At the PBE0-D3(BJ)//ωB97X-D3(BJ) level, dissociative electron capture by gaseous GeCl3I to give GeCl3 + I⁻ (remark: not checked against measurements) shows a thermochemical threshold energy at 0 K of -0.45 eV.
At the PBE0-D3(BJ)/SMD//B3LYP-D4 level, Ge–O bond cleavage in Ge(OH)F2-OGe(OH)3 (a cluster model of GeO2) by H3PO4 in aqueous solution (3 additional explicit water molecules, 1 M etchant, associative mechanism) (remark: this method missed its lab check) shows a Gibbs energy of the third intermediate relative to the separated reactants (adduct, 25 °C) of -2.2 kJ/mol, a Gibbs energy of the fourth intermediate relative to the separated reactants (adduct, 25 °C) of 6.9 kJ/mol, a Gibbs energy of the fifth transition state relative to the separated reactants (Ge-O breaks, 25 °C) of 9.1 kJ/mol and a Gibbs energy of the product complex relative to the separated reactants (25 °C) of -4.1 kJ/mol.
At the ωB97M-V/C-PCM//B3LYP-D4 level, the aqueous cleavage of the Ge-O bond of Ge(GeH3)3-OH (a cluster model of germanium) by HF2⁻ (3 additional explicit water molecules, 1 M etchant, associative mechanism) (remark: this method missed its lab check) shows a Gibbs energy barrier at 25 °C (largest rise from the reactants or any minimum reached first) of 61.0 kJ/mol and a log10 of the Eyring rate per bond in s⁻¹ (25 °C, 1 mol/L of etchant) of 2.1.
According to r²SCAN+rVV10, the reaction Hf-O-H* + InMe3 → Hf-O-InMe2* + CH4 (next cycle's ligand exchange; following O-H* + HfCl4 → O-HfCl3* + HCl and then O-HfCl3* + H2O → O-HfCl2(OH)* + HCl and then O-HfCl2(OH)* + H2O → O-HfCl(OH)2* + HCl and then O-HfCl(OH)2* + H2O → O-Hf(OH)3* + HCl; the grafted Hf is bonded to one O and one OH of the surface) on α-cristobalite SiO2(101) surface with a single-silanol density of 4.9 nm⁻² (1.63 nm² surface cell) has a Bader charge of the reacting O atom at the transition state of -1.28 e, a Bader charge of the reacting H atom at the transition state of 0.50 e, a Bader charge of the reacting In atom at the transition state of 1.36 e and a Bader charge of the reacting C atom at the transition state of -0.45 e.
According to transition-state theory on ωB97M-V//r²SCAN+rVV10, the reaction NH3(g) + H* → NH2* + H2(g) (exchange with a surface group; the molecule's H atom bonds to the surface group's H atom, and the rest of the molecule stays on the surface) at a surface Ga atom on H-terminated GaN(0001) (H adatoms at 0.75 per surface atom, 1.05 nm² cell) (remark: not checked against measurements) has a log10 of the rate of crossing the barrier in s⁻¹ (from the gas at 1 Torr, per free site, 700 °C) of 4.9, a log10 of the rate of crossing the barrier in s⁻¹ (from the gas at 1 Torr, per free site, 900 °C) of 4.8, a log10 of the rate of crossing the barrier in s⁻¹ (from the gas at 1 Torr, per free site, 1100 °C) of 4.8, a log10 of the rate constant of crossing the barrier in s⁻¹ (from the adsorbed state, 700 °C) of 5.3, a log10 of the rate constant of crossing the barrier in s⁻¹ (from the adsorbed state, 900 °C) of 6.8 and a log10 of the rate constant of crossing the barrier in s⁻¹ (from the adsorbed state, 1100 °C) of 7.9.
According to DFT (r2SCAN), a Si dangling bond (backed by two N and one O) with Sb in place of the Si near the interface of SiO2 on Si3N4 (a-Si3N4 side of interface 2, d = 0.7 Å) (remark: one site in one model; shallow levels aren't counted) has a stable charge with the Fermi level at the VBM of amorphous Si3N4 of 0.00 e and a stable charge with the Fermi level at the CBM of amorphous Si3N4 of -2 e.
At the HSE06 on r²SCAN geometries level, an O atom (bonded to 1 In and 2 Ga at 1.84 to 2.42 Å) in a-InGaZnO4 at a low density of 4.75 g/cm³ (sample 1, generated by quenching, no defect introduced) (remark: such values missed their lab check; a learned potential made the glass) shows a quadrupole coupling C_Q of ¹⁷O of 5.12 MHz.
According to B2GP-PLYP-D3(BJ)//ωB97X-D3(BJ), the gas-phase dissociation P(OEt) → P + OEt (remark: not checked against measurements; a structure keeps a stray imaginary mode) has a bond dissociation energy at 0 K of 3.28 eV.
At the rev-vdW-DF2 level, an adlayer of Al(CH3) on Ir(111) (1.03 nm² cell) (remark: a forced packing, past saturation) shows a work function (11.6 per nm²) of 3.58 eV and a mean Bader charge per adsorbate (11.6 per nm²) of 1.31 e.
At the harmonic transition-state theory on optB88-vdW//rev-vdW-DF2 level, WCl6* + Zn* → WCl5* + ZnCl* on W(110) (remark: the same calculation in rev-vdW-DF2 missed its lab check on barriers; only an estimate, as no saddle converged) shows a log10 of the forward rate constant in s⁻¹ (200 °C, per site at unit coverages) of 12.8, a log10 of the forward rate constant in s⁻¹ (300 °C, per site at unit coverages) of 12.7, a log10 of the forward rate constant in s⁻¹ (400 °C, per site at unit coverages) of 12.6 and a log10 of the backward rate constant in s⁻¹ (300 °C, per site at unit coverages) of -15.6.
At the ωB97M-V/SMD//B3LYP-D4 level, the aqueous cleavage of the Si-O bond of Si(OH)2F-OH by HF (3 further explicit waters, etchant at 1 mol/L, an alternative to the lowest path found, associative path) (remark: this method missed its lab check) shows a Gibbs energy barrier at 25 °C (largest rise from the reactants or any minimum reached first) of 44.4 kJ/mol.
According to r²SCAN with HSE06 band edges, a sulfur-on-fluorine substitution in rhombohedral YOF (remark: an unsure finite-size correction; the host's gap may be too narrow; this method missed its lab check) has a transition level above valence band (+5/+1) of 1.90 eV and a transition level below conduction band (+5/+1) of 4.74 eV.
At the HISS level, a regular Al-O bond near the interface of Al2O3 on Ga-terminated GaAs(001) (1.2 Å into the amorphous Al2O3 from interface 1, the upper cation-terminated (001) face of GaAs against Al2O3, total charge 0, reaction: Al-O + HF → Al-F + H-O) (remark: one path at one site in one model; the bonds that change differ from those named; may include a change elsewhere in the stack; the start is hardly a minimum; not checked against measurements) shows an energy of the initial state relative to the neutral site alone and HF in the gas of 0.81 eV.
At the r²SCAN on r²SCAN+rVV10 geometries level, the reaction Si-H + H2 → Si-H + H2 of one molecule with one Si-H bond in hydrogenated a-SiCN containing 39 atom % H (Si36N22C28H54 supercell) (scission of one typical 1.48 Å bond, first shell of attacked Si: 1 H + 1 N + 2 C, of departing H: 1 Si) (remark: the same calculation in r2SCAN+rVV10 missed its lab check on reaction energies; the glass is a bond-switching model; an exchange, so it measures only a rearrangement of the glass) shows a reaction energy (from the free gas and the empty glass, with the by-product removed to the gas, negative if favourable) of 0.00 eV.
At the hybrid DFT (HSE06) level, free-standing single layer of 1T-SnS2 with one adsorbed nickel atom (remark: such sites, shapes and spins missed their lab check) shows a net spin moment (charge -1) of 1 μB, a distance from the Ni atom to its nearest neighbour, S (charge -1) of 2.23 Å, a height of the Ni atom above the sheet's outer atomic plane (charge -1) of 0.19 Å and a Bader charge of the Ni atom (charge -1) of 0.36 e.
According to HSE06 on r²SCAN+rVV10 geometries, an isolated slab with 8 metal-atom layers built from bulk ferroelectric Pca21 ZrO2 in the (101) orientation (1 N on O sites at the positive face and as many added H⁺ at the negative face per 37 Å² cell, polar c axis) (remark: not checked against measurements; sensitive to the arrangement of H; the k-mesh can miss a band edge) has an electron affinity (from the bulk band edge, polarization's positive face) of 1.69 eV and an electron affinity (from the bulk band edge, polarization's negative face) of 1.14 eV.
At the HISS level, amorphous In-Y-O (In:Y = 5:1) (remark: a learned potential made the glass; not checked against measurements; larger cells give narrower gaps) shows a theoretical gap with tail states of 3.32 eV.
At the LAK + Boltzmann transport with a constant mean free path level, purple gold (AuAl2) (DFT-r2SCAN optimised crystal structure) (remark: the same calculation in r2SCAN missed its lab check) shows an ordinary weak-field Hall coefficient at 295 K (negative if electron-like) of 1.97 ×10⁻¹⁰ m³/C.
According to DFT (r2SCAN), Ru interstitial in a-Pd80Si20 (seeded in the largest open-volume sites and relaxed, site-averaged) (remark: a learned potential made the glass) has a Bader charge of Ru (at rest) of -0.23 e, a Bader volume of Ru (at rest) of 15.7 Å³, a magnetic moment of Ru (at rest) of 0.2 μB and a distance from Ru to its nearest atom (at rest) of 2.34 Å.
At the transition-state theory with Eckart tunneling on PBE0-D3(BJ)//ωB97X-D3(BJ) level, the gas-phase protolysis TaBr5 + HCOOH → Ta(HCOO)Br4 + HBr (remark: the same calculation in ωB97M-V missed its lab check on rates; overstated, as the saddle lies below the reactants; another path may be far faster) shows a log10 of the rate constant in cm³ molecule⁻¹ s⁻¹ (100 °C, high-pressure limit) of -14.8, a log10 of the rate constant in cm³ molecule⁻¹ s⁻¹ (200 °C, high-pressure limit) of -14.6, a log10 of the rate constant in cm³ molecule⁻¹ s⁻¹ (300 °C, high-pressure limit) of -14.4 and a log10 of the rate constant in cm³ molecule⁻¹ s⁻¹ (400 °C, high-pressure limit) of -14.3.
At the ωB97X-D3(BJ) level, the transition state of the gas-phase oxidative addition Rh(hfac)(CO)2 + H2 → RhH2(hfac)(CO)2 (singlet path; hfac: hexafluoroacetylacetonate) shows a H-H distance (breaking bond) of 0.95 Å, a H-H Mayer bond order (breaking bond) of 0.52, a Rh-H distance (shorter forming bond) of 1.65 Å, a Rh-H Mayer bond order (shorter forming bond) of 0.53, a Rh-H distance (longer forming bond) of 1.68 Å and a Rh-H Mayer bond order (longer forming bond) of 0.47.
According to rev-vdW-DF2, an adlayer of atomic Br on Rh(111) (1.01 nm² cell) has a work function (1.0 per nm²) of 5.25 eV, a mean Bader charge per adsorbate (1.0 per nm²) of -0.23 e, a work function (3.0 per nm²) of 4.99 eV, a mean Bader charge per adsorbate (3.0 per nm²) of -0.24 e, a work function (4.0 per nm²) of 4.89 eV and a mean Bader charge per adsorbate (4.0 per nm²) of -0.24 e.
According to DFT (r2SCAN), a copper interstitial defect in trigonal Nb2N (space group #162) has a Bader charge of Cu of -0.84 e, a magnetic moment of Cu of 0.0 μB, a relaxation volume of 10.9 Å³, a shortest Cu-Nb distance of 2.36 Å and a shortest Cu-N distance of 2.57 Å.
At the r²SCAN-D4//ωB97X-D3(BJ) level, gaseous Os(OH)3⁺ (triplet, cation of: trihydroxoosmium) (remark: the singlet is spin-contaminated, so the true gap is probably about twice this) shows an electronic energy of the singlet relative to the triplet of 0.31 eV.